DFT results

Calculations on substitutional magnesium on the hafnium site in ordered Hf0.5Zr0.5O2 (space group Pc) (total magnetization (μB): 1 for q = -1, 0 for q = -2) with HISS (remark: one charge is never the lowest (negative U)) yield a mass-weighted displacement ΔQ between charge states -1 and -2 of 2.93 amu^½ Å and a ΔR_max between charge states -1 and -2 of 0.18 angstrom.
Calculations on O vacancy near the amorphous Al2O3/amorphous InGaZnO4 interface (distance to interface 2 = 0.4 Å, in a-Al2O3, nearest neighbors 2 × Al, 2 × In) with hybrid DFT (HSE06) (remark: one site in one model; one charge is only metastable; includes a wider rearrangement of the stack; not converged with the cell's size; an unsure charge correction; a lower structure may be missing; this method missed its lab check; includes rebonding) yield a mass-weighted displacement ΔQ between charge states +2 and 0 of 31.5 amu^½ Å.
Calculations on H interstitial near the interface of SiO2 and Si0.75Ge0.25(001) strained to Si (distance to interface 1 = 0.4 Å, in a-SiO2, CN(Si) = 1 at q = +1, CN(Si) = 1 at q = -1) with hybrid DFT (HSE06) (remark: one site in one model; includes a wider rearrangement of the stack; this method missed its lab check; includes rebonding) yield a mass-weighted displacement ΔQ between charge states +1 and -1 of 8.4 amu^½ Å.
With hybrid DFT (HSE06), we obtain for Ir on Al's site in alpha-Al2O3 (space group R-3c) (net spin 0 μB at charge 0 and 1 μB at charge -1) a mass-weighted displacement ΔQ between charge states 0 and -1 of 1.84 amu^½ Å and a ΔR_max between charge states 0 and -1 of 0.24 angstrom.
Calculations on a defect pair of substitutional yttrium on the aluminum site and a missing aluminum atom in wurtzite AlN (total magnetization (μB): 3 for q = 0, 2 for q = -1) with hybrid DFT (HSE06) (remark: the spin is unsure) yield a mass-weighted displacement ΔQ between charge states 0 and -1 of 1.32 amu^½ Å and a ΔR_max between charge states 0 and -1 of 0.15 angstrom.
With DFT (r2SCAN), we obtain for the cobalt interstitial in monoclinic HfO2 (total magnetization (μB): 1 for q = -2, 0 for q = -3) (remark: one charge is never the lowest (negative U); may be a broken-symmetry spin state) a mass-weighted displacement ΔQ between charge states -2 and -3 of 2.93 amu^½ Å and a ΔR_max between charge states -2 and -3 of 0.16 angstrom.
Calculations on a defect pair of substitutional phosphorus on the silicon site and the hydrogen interstitial in 4H-CSi (space group P63mc) (h configuration on the Si sublattice, M(q = +2) = 0 μ_B, M(q = +1) = 1 μ_B, with the q = +2 state metastable) with HISS (remark: one charge is never the lowest (negative U); the pair isn't bound at some charges) yield a mass-weighted displacement ΔQ between charge states +2 and +1 of 4.32 amu^½ Å and a ΔR_max between charge states +2 and +1 of 1.30 angstrom.
Calculations on Pt on Ga's site in InGaZnO4 (space group P2/m) (with its cations ordered, net spin 1 μB at charge +2 and 0 μB at charge +1) with DFT (r2SCAN) (remark: one charge would lose its carrier to a band) yield a mass-weighted displacement ΔQ between charge states +2 and +1 of 2.71 amu^½ Å and a ΔR_max between charge states +2 and +1 of 0.12 angstrom.
With HISS, we obtain for a vacancy of O next to interstitial H in beta-Ga2O3 (space group C2/m) (on the O site with 3 Ga neighbours at a mean 1.91 Å, net spin 1 μB at charge +2 and 0 μB at charge +1, in a metastable form at charge +1) (remark: one charge is never the lowest (negative U); the pair isn't bound at some charges) a mass-weighted displacement ΔQ between charge states +2 and +1 of 3.78 amu^½ Å and a ΔR_max between charge states +2 and +1 of 0.33 angstrom.
Calculations on interstitial Ta in diamond cubic Si (space group Fd-3m) (net spin 3 μB at charge +2 and 2 μB at charge +1) with DFT (r2SCAN) (remark: the spin is unsure) yield a mass-weighted displacement ΔQ between charge states +2 and +1 of 0.85 amu^½ Å and a ΔR_max between charge states +2 and +1 of 0.05 angstrom.
Calculations on the gold interstitial in beta-N4Si3 (total magnetization (μB): 1 for q = -2, 0 for q = -3) with DFT (r2SCAN) (remark: one charge is never the lowest (negative U)) yield a mass-weighted displacement ΔQ between charge states -2 and -3 of 1.42 amu^½ Å and a ΔR_max between charge states -2 and -3 of 0.13 angstrom.
Calculations on substitutional rhenium on the gallium site in wurtzite GaN (space group P63mc) (total magnetization (μB): 2 for q = +2, 1 for q = +1) with hybrid DFT (HSE06) yield a mass-weighted displacement ΔQ between charge states +2 and +1 of 2.05 amu^½ Å and a ΔR_max between charge states +2 and +1 of 0.12 angstrom.
With HISS, we obtain for the hydrogen interstitial in N2OSi2 (space group Cmc21) (total magnetization (μB): 1 for q = 0, 0 for q = -1) (remark: one charge is never the lowest (negative U)) a mass-weighted displacement ΔQ between charge states 0 and -1 of 3.50 amu^½ Å and a ΔR_max between charge states 0 and -1 of 1.43 angstrom.
Calculations on V_N defect in the interface region of Si4O5N2 on Si(001) (interface 1, depth 4.1 Å into a-Si4O5N2, 3 silicon neighbors) with hybrid DFT (HSE06) (remark: one site in one model; a metastable level; the defect moves or rebonds away from this site; includes a wider rearrangement of the stack; this method missed its lab check; includes rebonding) yield a mass-weighted displacement ΔQ between charge states +1 and 0 of 13.7 amu^½ Å.
Calculations on substitutional chromium on the zirconium site in monoclinic O2Zr (total magnetization (μB): 2 for q = 0, 3 for q = -1) with HISS yield a mass-weighted displacement ΔQ between charge states 0 and -1 of 2.13 amu^½ Å and a ΔR_max between charge states 0 and -1 of 0.16 angstrom.
With DD-r2SCAN, we obtain for the iron interstitial in low quartz (O2Si) (total spin moment of 3 μB in the -1 charge state and 2 μB in the -2 charge state, with a metastable structure in the -2 charge state) a mass-weighted displacement ΔQ between charge states -1 and -2 of 12.24 amu^½ Å and a ΔR_max between charge states -1 and -2 of 0.85 angstrom.